DFT results

Calculations on a (100)-oriented rutile GeO2 surface (11.2 Å film) with SevenNet-l3i5 (machine-learned potential) yield a surface energy γ of 0.79 J/m2.
With DFT (PBEsol), we obtain for a (110)-oriented TiNbSi4 surface (F222) (6.2 Å film) a surface energy γ of 2.69 J/m2.
With revPBE+D3(BJ), we obtain for a (001)-oriented BaSnGe2 surface (Cmcm) (7.8 Å film) a surface energy γ of 0.81 J/m2.
Calculations on a (110)-oriented chalcopyrite AgInTe2 surface (9.1 Å film) with DFT (PBE) yield a surface energy γ of 0.23 J/m2.
Calculations on a (0001)-oriented corundum-type Rh2O3 surface (18.7 Å film) with MACE-MPA-0 (machine-learned potential) yield a surface energy γ of 0.80 J/m2.
Calculations on a (100)-oriented MgSiO3 surface (C2/m) (10.3 Å film) with PET-OMat-S+D3(BJ) (machine-learned potential) yield a surface energy γ of 1.28 J/m2.
With DFT (PBE), we obtain for a (010)-oriented TiAl surface (C2/m) (4.4 Å film) (remark: doubtful: it includes the strain energy of another functional's geometry) a surface energy γ of 1.92 J/m2.
With DFT (PBEsol), we obtain for a (110)-oriented CsCl-type RuAl surface (10.6 Å film) (remark: doubtful: it includes the strain energy of another functional's geometry) a surface energy γ of 2.56 J/m2.
Calculations on a (001)-oriented rock salt TiN surface (12.7 Å film) with PET-OMat-S (machine-learned potential) yield a surface energy γ of 1.10 J/m2.
With BLYP, we obtain for a (11-20)-oriented AlGaMgO4 surface (R3m) (6.3 Å film) (remark: doubtful: it includes the strain energy of another functional's geometry) a surface energy γ of 0.65 J/m2.
With DFT (r2SCAN), we obtain for the (100) surface of Ti4NbN5 (I4/m) (6.8 Å film) (remark: doubtful: it includes the strain energy of another functional's geometry) a surface energy γ of 1.99 J/m2.
With rigid-ion Morse (force field), we obtain for the (100) surface of MgZnO2 (Pmn21) (9.9 Å film) a surface energy γ of 1.27 J/m2.